Compound; Space group; Case; Theory; Remark; Result
hydroxylated α-cristobalite SiO2(101) (single silanols, 4.9 OH/nm²); -; "V atom (in C6H18N3V; bonded to 3 N, and to O of the surface) of the adsorbed product of the step O-H* + V(NMe2)4 → O-V(NMe2)3* + HNMe2, areal coverage of 0.61 per square nanometer"; r²SCAN on r²SCAN+rVV10 geometries; the product may have lower forms; "ground-state q_Bader(V) 1.90 e; final-state partial charge on V from Bader analysis, including the charge of the core hole 1.65 e; site-resolved V spin moment in the electronic ground state 1.07 μB; V atomic spin moment (core-hole state) 1.79 μB; screening electrons gained by the adsorbate with the core hole (Bader count, which overstates charge transfer) 0.21"
interstitial V in amorphous Ni55W45; -; largest-void insertion with ionic relaxation, mean of the per-site values; DFT (r2SCAN); a learned potential made the glass; "QB(V) at the TS of the lowest-Ea hop 0.85 e; volume assigned to vanadium by Bader partitioning at the transition state of the lowest-activation-energy hop 9.9 Å3; magnetic moment of V at the saddle point of the lowest-barrier hop 0 μB; NN distance of V (saddle point, lowest-barrier hop) 2.28 Å"
molybdenum phosphide; P-6m2; vanadium at the Mo position; DFT (r2SCAN); -; "QTAIM atomic charge q(V) 1.16 e; V site moment, m(V) 0 μB; relaxation volume -2.1 Å3; d_min(V-P) 2.41 Å"
one V atom on free-standing monolayer 1H-MoSe2 with two neighbouring empty Se columns; -; where it lands; r²SCAN+rVV10; -; "electrons lost by V according to Bader charge analysis 0.91 e; local magnetic moment on the V atom from Hirshfeld partitioning 1.09 μB; total magnetization 1 μB; d_min(V–Mo) 2.43 Å; d_min(V–Se) 2.45 Å"
an extra V atom in amorphous Ru50Ti50; -; relaxed from the largest voids, mean over sites; DFT (r2SCAN); a learned potential made the glass; "QB(V) at the TS of the lowest-Ea hop 0.61 e; volume assigned to vanadium by Bader partitioning at the transition state of the lowest-activation-energy hop 12.0 Å3; magnetic moment of V at the saddle point of the lowest-barrier hop 0.7 μB; NN distance of V (saddle point, lowest-barrier hop) 2.30 Å"
V substituting for Ta in amorphous Ta2N; -; mean value over the sites sampled; DFT (r2SCAN); a learned potential made the glass; "electrons lost by V according to Bader charge analysis 1.02 e; Bader region volume of the V atom 10.7 Å3; m_V 0.4 μB; distance between V and the closest atom 2.00 Å"
purple gold; Fm-3m; vanadium at the Au position; DFT (r2SCAN); -; "QTAIM atomic charge q(V) -0.55 e; V site moment, m(V) 2.85 μB; relaxation volume 5.4 Å3; d_min(V-Al) 2.63 Å"
niobium trialuminide; I4/mmm; vanadium at the Al position, energetically preferred site among the inequivalent ones; DFT (r2SCAN); -; "QTAIM atomic charge q(V) 0.46 e; V site moment, m(V) 1.20 μB; relaxation volume 0.7 Å3; d_min(V-Nb) 2.74 Å; d_min(V-Al) 2.85 Å"